Simulation summary

formula  symmetry  functional  theoretical onset above band gap [eV]  onset of direct absorption at 10 per μm [eV]  direct absorption at 589 nm [per μm]  efficiency of an ideal solar cell 0.5 μm thick by direct absorption [%]
Ag2In2SiS6  Cc  r2SCAN shifted to the HSE06 gap  0.27  3.57  0.00  13.0
MgCdS2  P3m1  r2SCAN shifted to the HSE06 gap  0.05  3.98  0.00  7.8
GdBiCr2O8  Imm2  r2SCAN+U shifted to the HSE06 gap  0.05  2.01  16  22.5
In2AsP  I-42d  r2SCAN+rVV10 shifted to the HSE06 gap  0.06  2.35  7.4  27.7